{"compound": "titanium oxide Ti3O4", "space_group": "I4/mmm, No. 139", "system": "sulfur atom occupying an oxygen lattice site (4-fold site), 1 out of 20", "method": "r2SCAN meta-GGA", "electronic DOS in a window of about ±0.4 eV centered on the Fermi energy [states/eV per atom]": 0.400}
{"compound": "AgInZrTe3", "space_group": "P-1", "system": "As substituting for Te (3-fold site), 1 in 18", "method": "HSE06 hybrid DFT", "calculated energy of the lowest unoccupied state relative to the highest occupied state [eV]": 0.000}
{"compound": "ScNbSi", "space_group": "P4/nmm", "system": "neutral Nb-on-Sc antisite, 24-atom cell, from the pure elements", "method": "r2SCAN meta-GGA", "formation enthalpy [eV]": 0.54}
{"compound": "aluminum boride AlB2", "space_group": "P6/mmm, No. 191", "system": "cobalt atom occupying an aluminum lattice site, 1 out of 18", "method": "HSE06 hybrid DFT", "remark": "doubtful", "electronic DOS in a window of about ±0.4 eV centered on the Fermi energy [states/eV per atom]": 0.085, "total magnetic moment per cell [μ_B]": 2.283}
{"compound": "HgSTe4Zn4", "space_group": "F222, No. 22", "method": "PET-MAD-S 1.6 (machine-learned potential)", "cell volume per atom [Å³/atom]": 27.8}
{"compound": "Cu3Au-type MnNi3", "experimental value": "ordered moment 3.2 μB (for Mn, ordered alloy)", "method": "r2SCAN+rVV10", "electronic DOS in a window of about ±0.4 eV centered on the Fermi energy [states/eV per atom]": 0.645, "spin polarisation in the vicinity of the Fermi level [%]": -22.42, "maximum atom-resolved spin moment [μ_B]": 3.598}
{"compound": "La2Ni4GaSi3", "space_group": "P-4m2", "system": "neutral La-on-Ni antisite (site 3 of 3), 30-atom cell", "method": "HSE12s", "electronic DOS in a window of about ±0.4 eV centered on the Fermi energy [states/eV per atom]": 0.464}
{"compound": "Au-Cu compound Au8Cu3", "space_group": "C2/m, No. 12", "system": "neutral gold vacancy (site 4 of 4), calculated in a cell of 33 atoms", "method": "vdW-DF3-opt1", "electronic DOS in a window of about ±0.4 eV centered on the Fermi energy [states/eV per atom]": 0.303}
{"compound": "Pd5Au2Te", "space_group": "I4/mmm", "system": "(100) surface, 10.2 Å film", "method": "HSE06 hybrid DFT", "electronic DOS in a window of about ±0.2 eV centered on the Fermi energy [states/eV per atom]": 0.435}
{"compound": "At2Bi3LiO4", "space_group": "Amm2, No. 38", "method": "r2SCAN+D3(BJ)", "electron effective mass m* [m_0]": 0.42}
{"compound": "Pt-Ag compound Pt2Ag5", "space_group": "C2/m, No. 12", "method": "r2SCAN+rVV10", "electronic DOS in a window of about ±0.2 eV centered on the Fermi energy [states/eV per atom]": 0.299}
{"compound": "gallium aluminum nitride Ga5AlN6", "space_group": "C222, No. 21", "system": "neutral gallium vacancy (site 2 of 3), 24-atom supercell, elemental reference states", "method": "DFT-LDA", "remark": "doubtful: it includes the strain energy of another functional's geometry", "formation enthalpy [eV]": 7.70}
{"compound": "O3SSn2", "space_group": "R-3m, No. 166", "method": "MACE-MPA-0 (machine-learned potential)", "bulk modulus [GPa]": 64}
{"compound": "yttrium iron silicide YFe4Si2", "space_group": "P4_2/mnm, No. 136", "system": "(100) face, film thickness 3.5 Å", "method": "GGA-PBEsol", "surface energy [J/m^2]": 2.49}
{"compound": "U-Pt-Sn compound UPt2Sn", "space_group": "P6_3/mmc, No. 194", "system": "indium atom occupying a tin lattice site, 1 out of 8", "method": "rMS-RPBEl", "electronic DOS in a window of about ±0.4 eV centered on the Fermi energy [states/eV per atom]": 1.581, "spin polarisation in the vicinity of the Fermi level [%]": 42.17, "total magnetic moment per cell [μ_B]": 10.91, "maximum atom-resolved spin moment [μ_B]": 1.292}
{"compound": "potassium barium antimonide KBaSb", "space_group": "F-43m, No. 216", "method": "GGA-PBEsol", "Hill-averaged Poisson ratio": 0.297, "polycrystalline longitudinal elastic wave velocity vl [km/s]": 3.033, "aggregate shear-wave velocity VS [km/s]": 1.631, "elastic-constant Debye temperature TD [K]": 152.6}
{"compound": "Mg2YAg", "space_group": "F-43m", "system": "neutral Ag vacancy, 32-atom cell", "method": "r2SCAN meta-GGA", "avg. 1NN radial relaxation around the defect (+ outward, − inward) [Å]": -0.019, "largest displacement magnitude among host-lattice atoms [Å]": 0.078}
{"compound": "niobium manganese germanide Nb2Mn3Ge", "space_group": "R-3m, No. 166", "method": "GGA-PBEsol", "bulk modulus [GPa]": 231}
{"compound": "(010) AcCFN2 surface", "space_group": "P2_1/m, No. 11", "system": "film thickness 8.2 Å", "method": "HISS", "calculated lowest direct bandgap [eV]": 5.105}
{"compound": "Sr2CoCuP2", "space_group": "P-6m2", "system": "(11-20) surface, 7.8 Å film", "method": "HSE06 hybrid DFT", "calculated energy band gap [eV]": 1.12}
{"compound": "W-Cr compound WCr2", "system": "(10-10) surface slab, around 8 angstroms thick, outermost chromium swapped out for vanadium", "method": "GGA-PBEsol", "electronic DOS in a window of about ±0.2 eV centered on the Fermi energy [states/eV per atom]": 1.264}
{"compound": "Y-Ti-Fe compound YTi2Fe9", "space_group": "R-3m, No. 166", "system": "neutral iron vacancy (6-fold site), calculated in a cell of 36 atoms", "method": "r2SCAN meta-GGA", "remark": "doubtful", "electronic DOS in a window of about ±0.4 eV centered on the Fermi energy [states/eV per atom]": 0.581, "spin polarisation in the vicinity of the Fermi level [%]": -36.50, "total magnetic moment per cell [μ_B]": 51.33, "maximum atom-resolved spin moment [μ_B]": 2.751}
{"compound": "beryllium cadmium selenide BeCdSe2", "space_group": "Pna2_1, No. 33", "system": "(100) face, film thickness 10.1 Å", "method": "GGA-PBEsol", "calculated lowest direct bandgap [eV]": 1.991}
{"compound": "(010) AsBi3Se2 surface", "space_group": "C2/c, No. 15", "system": "film thickness 20.7 Å", "method": "HISS", "calculated energy band gap [eV]": 0.00}
{"compound": "SSb2Sn2Te4", "space_group": "P-3m1, No. 164", "system": "lead atom occupying an antimony lattice site, 1 out of 8", "method": "HSE06 hybrid DFT", "calculated largest Eg near the Fermi energy [eV]": 0.272, "calculated energy of the lowest unoccupied state relative to the highest occupied state [eV]": 0.000}
{"compound": "Sb4Se3", "space_group": "R-3m, No. 166", "system": "neutral selenium vacancy (3-fold site), 28-site supercell, μ_Se at the Se-rich limit", "method": "r2SCAN+D3(BJ)", "formation enthalpy [eV]": 1.83}
{"compound": "(10-10) AlNSiTi surface", "space_group": "P6_3mc, No. 186", "system": "film thickness 9.8 Å", "method": "SOGGA", "remark": "doubtful: the cells may differ in a second way, such as a distortion that only some of them made, so their differences needn't come from the stated change", "electronic DOS in a window of about ±0.2 eV centered on the Fermi energy [states/eV per atom]": 0.554}
{"compound": "Ta3Nb3AsP5", "space_group": "P1", "system": "Ti substituting for Ta (next to 4 As and 2 P), 1 in 12", "method": "GGA-PBEsol", "unit-cell edge length a [Å]": 3.332, "unit cell dimension b [Å]": 3.334, "c lattice constant [Å]": 17.16, "average nearest-neighbor distance at the 6-coordinate dopant site [Å]": 2.519, "atomic volume change ΔΩ/Ω0 [%]": -0.123}
{"compound": "Nb-W-Pt-Al compound NbWPtAl5", "space_group": "Pmm2, No. 25", "method": "MS-B86bl", "electronic DOS in a window of about ±0.4 eV centered on the Fermi energy [states/eV per atom]": 0.427}
{"compound": "Ag2HfS2Se", "space_group": "C2/m, No. 12", "method": "GGA-PBEsol", "E_form [eV atom⁻¹]": -0.74}
{"compound": "Zr-Pd-Zn compound Zr3PdZn8", "space_group": "Cm, No. 8", "system": "neutral zinc vacancy (site 1 of 4), calculated in a cell of 36 atoms", "method": "GGA-PBEsol", "electronic DOS in a window of about ±0.4 eV centered on the Fermi energy [states/eV per atom]": 0.605}
{"compound": "P4S3Se3", "space_group": "P2_1, No. 4", "method": "PBEsol+D3", "remark": "doubtful", "harmonic mean of the directional hole effective masses [m_0]": 2.786}